Computed values

ZrSnO4 in Pmn2_1 | r2SCAN+rVV10 | formation enthalpy: -2.84 eV atom⁻¹
K3VO4 (potassium orthovanadate) in I-42m | DFT-r2SCAN | average electron effective mass: 2.76 m_0